- bare α-quartz SiO2(0001), closed by siloxane bridges, band of the antisymmetric deformation of CH3 bonded to C (mixed with the scissor of CH2 bonded to C and N; antisymmetric deformation of CH3 bonded to N; 10 modes per cell) at the reacting site after the step Hf(NEtMe)4 → Hf(NEtMe)3* + NEtMe*, 1.4 nm² cell: r2SCAN+rVV10 (remark: such values missed their lab check in r2SCAN+rVV10; the product may have lower forms) intensity-weighted band center in the harmonic approximation 1477 cm^-1, vibrational wavenumber in the harmonic approximation with hydrogen exchanged for deuterium 1064 cm^-1
- Si(100)-(2×1), with one H on each dimer atom, band of the bend of SiH bonded to three Si (2 modes per cell) at the reacting site after the step Si-H* + MoO2Cl2 → Si-MoO2Cl* + HCl, 1.2 nm² cell: r2SCAN+rVV10 (remark: the product may have lower forms) intensity-weighted band center in the harmonic approximation 617 cm^-1, vibrational wavenumber in the harmonic approximation with hydrogen exchanged for deuterium 456 cm^-1
- monoclinic HfO<sub>2</sub>, Sn<sub>Hf</sub>–H<sub>i</sub> pair, charge -1, C1 symmetry, local vibrational mode: the 2nd highest of 3: PBEsol at r2SCAN's lattice harm. freq. 1314 cm^-1
- β-Si3N4(0001) with 6.0 NH2 and 6.0 NH per nm², band of the twist of NH2 bonded to two Si (mixed with the Mo-N stretch of N bonded to Mo and Si; one mode per cell) at the reacting site before the step N-MoF5* + N2H4 → N-MoF4(NHNH2)* + HF (earlier: MoF6 binds at N-H and loses F as HF; one surface proton had also moved), 1.5 nm² cell: rev-vdW-DF2 (remark: such values missed their lab check in r2SCAN+rVV10) harm. freq. 1121 cm^-1